DFT results

Calculations on Rb2SrCaAsP [Pm] (+1.5% uniaxial strain along [100]) with AM05 yield a calculated band gap of 1.1 eV.

With GAM, we obtain for Mn3Co4Al [Cmmm, #65] (+2.25% (001) biaxial strain, out-of-plane dimension fixed) a calculated band gap of 0.0 eV.

Calculations on PtPd3Fe4 [I4/mmm, #139] (NM calculation) with AM05 yield a calculated band gap of 0.0 eV.

Calculations on Ti2S3Te [P3m1, #156] with LDA+SOC yield a calculated band gap of 0.0 eV.